Computed values

zinc-substituted zincblende Al0.75Sc0.25N with a cation-site dopant fraction of 18.8% balanced by vacancies at 6.25% of the nitrogen positions, unstressed, disorder represented by a single Al27Sc12Zn9N45 quasirandom cell by r2SCAN+rVV10 -> effective coordination of Al atoms 3.9, average bond length of Al 1.899 Å, effective coordination of Sc atoms 3.7, average bond length of Sc 2.060 Å, effective coordination of Zn atoms 3.2, average bond length of Zn 1.968 Å
low-density amorphous InGaZnO4 (4.75 g/cm³), O atom (bonded to 1 Ga and 2 Zn at 1.83 to 1.92 Å), quenched structure 2, no defects by DFT (r2SCAN) (remark: such values missed their lab check; a learned potential made the glass) -> NQCC C_Q for ¹⁷O 5.04 MHz, quadrupolar asymmetry parameter ηQ 0.06
wurtzite GaN, antisite Ga on the N sublattice (GaN), net charge +2, S = 1 spin state, roughly trigonal (C_3v) by hybrid DFT (HSE06) -> N↑ − N↓ summed over all Ga atoms 1.33 electrons, N↑ − N↓ summed over all N atoms 0.67 electrons
NO⁻ + Co(CO)2(OH2) fragmentation channel in DEA to gaseous Co(CO)2(NO)(OH2) by ωB97M-V//ωB97X-D3(BJ) (remark: not checked against measurements; spin-contaminated) -> reaction threshold energy from thermochemistry at 0 K 1.63 eV
InCl3/hydroxylated m-HfO2(-111), OH density 2.3 nm⁻² terminal and 2.3 nm⁻² bridging, non-dissociative adsorption, θ = 0.76 nm⁻² by r2SCAN+rVV10 -> surface distortion energy 1.56 eV, E_def(adsorbate) 1.39 eV, ΔE_int of the deformed adsorbate and slab -5.88 eV, non-local dispersion part of the adsorption energy -0.54 eV, change in zero-point energy upon adsorption 0.04 eV, highest harmonic wavenumber of the adsorbate 367 cm-1
reaction CCHCHCCHC* → CHCCHCHC* + C* on Rh(111) precovered with 4.0 CO per nm², cell cross-section 1.01 nm^2 by rev-vdW-DF2 (remark: this method missed its lab check on clean surfaces' barriers) -> activation energy from the adsorbed reactant 1.37 eV, reverse activation barrier from the separately adsorbed products 1.16 eV, ΔETS relative to the clean surface (gas-phase reference for both) 0.09 eV
surface reaction W(CO)2_ads → W(CO)_ads + CO_ads on tetragonal WSi2(112), Si termination by harmonic transition-state theory on rev-vdW-DF2 (remark: this method missed its lab check on barriers) -> lg(k_fwd/s⁻¹) at 200 °C -2.3, lg(k_fwd/s⁻¹) at 300 °C 0.2, lg(k_fwd/s⁻¹) at 400 °C 2.0, log10 of the backward rate constant in site⁻¹ s⁻¹ at 300 °C and unit coverages 12.1
gas-phase reaction Si(NHMe)(OMe)3 → SiH(OMe)3 + HN=CH2 by transition-state theory on ωB97M(2)//PBE0-D3(BJ) (remark: not checked against measurements) -> log10[k∞(200 °C)/s⁻¹] -25.1, log10[k∞(300 °C)/s⁻¹] -18.6, log10[k∞(400 °C)/s⁻¹] -13.9